DFT results

r2SCAN-D4//ωB97X-D3(BJ) predicts that the prereaction complex for gas-phase formation of B(CH₃)₂(OCH₂CH₃) and CH₄ from B(CH₃)₃ and CH₃CH₂OH by protonolysis (singlet) (remark: not checked against measurements) has a H(298 K) − ΣH(free reactants, 298 K) of -22.5 kJ mol⁻¹.